With r2SCAN+rVV10, we obtain for one H2 molecule in Y$_2$O$_3$ (amorphous) (at one cell's lowest site, centred 2.44 Å from the nearest atom of the undisturbed glass, closest contact H to O 2.27 Å, at rest) (remark: a learned potential made the glass; for the intact gas, which may also react with the glass) a Bader charge of the molecule of -0.05 e, a bond length in the molecule of 0.756 Å, a largest displacement of an atom of the glass of 0.17 Å and a strain energy of the glass of 0.03 eV.